Li₂CaSnS₄ (Pmn2₁) was studied in PBEsol, where its ΔE_f equals -1.19 eV/atom. Sc₂NbMoC₄ (R-3m) was studied in linear response in PBEsol, where its total EPC strength equals 0.84. Within r²SCAN, Zn₃AlPS₃ (R3m) is found to have a ΔE_f of -0.91 eV/atom. Au₂BrCl (Cmm2) was studied in HSE06, where its calculated E_g (direct) equals 2.80 eV. Within r²SCAN+D4, ScCO₃(OH) (P-1) is found to have an average volume per atom of 13.2 Å^3/atom. lead(II) tellurite (P2₁/c) was studied in r²SCAN, where its calculated E_g (direct) equals 3.29 eV. KBiP₂S₆ (Pc) was studied in at 0 K, r²SCAN+rVV10, where its max. clamped EO coefficient r_ij equals 22.98 pm/V, its clamped Pockels figure of merit n³r maximised over direction equals 354.9 pm/V and its maximum clamped EO figure of merit n³r/ε_r (ε_r in the field direction) equals 17.72 pm/V. β-cadmium(II) oxalate was studied in r²SCAN+D4 (remark: without LO-TO splitting), where its highest optical phonon frequency at Γ equals 1630 1/cm.